First-principles data

crystal; symmetry; system; functional; remark; result
Li₂Nb₂Se₃S; P3m1; -; MACE-MPA-0 (machine-learned potential); -; E_f -1.1 eV atom⁻¹
Zn₅S₄Te; R3m; under 3 GPa pressure; HSE06; -; volume 21 Å³/atom
intermetallic Pt₂Pd₂CoNi₃; C2/m; -; EAM (force field); -; volume 13 Å³/atom
magnesium zinc oxide (Mg₃Zn₂O₅); C2/m; -; HSE06; without LO-TO splitting; highest-frequency Γ mode without LO–TO splitting 578 cm⁻¹